DFT results

- Ge₃Sn [No. 186], +3% axial strain in the [0001] direction: PET-OMat-S (machine-learned potential) energy relative to the unstrained cell 6.835 meV/atom, uniaxial stress, positive in tension 2.720 GPa
- O₄SZn [No. 62], (100) in-plane biaxial strain of -3%: PET-MAD-S 1.6 (machine-learned potential) energy relative to the unstrained cell 7.329 meV/atom, mean in-plane stress, positive in tension -3.575 GPa